DFT results

In2O3 (Ia-3) doped on In sites at an atomic ratio Bi/(Bi + In) = 6.25% (1.9×10²¹ cm⁻³), ordered array of neutral impurities, 6 nearest-neighbor O, pure host's r2SCAN lattice, local symmetry -3, spin-orbit coupling neglected by TASK on r²SCAN geometries (remark: not checked against measurements; another form is close in energy, and other methods may prefer it) -> average energy of the Bi p-derived conduction-band level, referenced to the valence band maximum 5.72 eV, bottom of the Bi p level in the conduction band (above the valence band edge) 5.54 eV, upper edge of the Bi p band in the conduction band, relative to the VBM 6.06 eV, Bi p-level occupancy in the conduction band 0.0 %, share on Bi of the Bi p level in the conduction band 41 %